Computed values

Calculations on gaseous TiBr3⁻ (triplet, anion of: titanium tribromide) with B2GP-PLYP-D3(BJ)//ωB97X-D3(BJ) (remark: the singlet is spin-contaminated, so the true gap is probably about twice this) yield an electronic energy difference (singlet minus triplet) of 0.35 eV.
With ωB97M-V//ωB97X-D3(BJ), we obtain for gaseous TiF⁻ (triplet, anion of: titanium monofluoride) (remark: the singlet is spin-contaminated, so the true gap is probably about twice this) an electronic energy difference (singlet minus triplet) of 0.41 eV.
With ωB97M-V//ωB97X-D3(BJ), we obtain for gaseous HfCl⁻ (triplet, anion of: hafnium monochloride) (remark: the singlet is spin-contaminated, so the true gap is probably about twice this) an electronic energy difference (singlet minus triplet) of 0.21 eV.
With r2SCAN-D4//ωB97X-D3(BJ), we obtain for gaseous MoCpMe2⁻ (triplet, anion of: (cyclopentadienyl)dimethylmolybdenum) (remark: the singlet is spin-contaminated, so the true gap may differ much; a ground state's spin is unsure) an electronic energy difference (singlet minus triplet) of 0.18 eV.
With B2GP-PLYP-D3(BJ)//ωB97X-D3(BJ), we obtain for gaseous NbOCl2⁻ (triplet, anion of: dichlorooxoniobium) (remark: the singlet is spin-contaminated, so the true gap may differ much; a ground state's spin is unsure) an electronic energy difference (singlet minus triplet) of 0.13 eV.
With PBE0-D3(BJ)//ωB97X-D3(BJ), we obtain for gaseous IrH2F2⁺ (triplet, rearranged, cation of: difluorodihydridoiridium) (remark: the singlet is spin-contaminated, so the true gap is probably about twice this) an electronic energy difference (singlet minus triplet) of 0.28 eV.
Calculations on gaseous WCl5(OMe2)⁻ (triplet, anion of: pentachloro(dimethyl ether)tungsten) with PBE0-D3(BJ)//ωB97X-D3(BJ) (remark: the singlet is spin-contaminated, so the true gap is probably about twice this) yield an electronic energy difference (singlet minus triplet) of 0.34 eV.
Calculations on gaseous VO(OH) (name: hydroxooxovanadium) with B2GP-PLYP-D3(BJ)//ωB97X-D3(BJ) (remark: the singlet is spin-contaminated, so the true gap is probably about twice this) yield an electronic energy difference (singlet minus triplet) of 0.34 eV.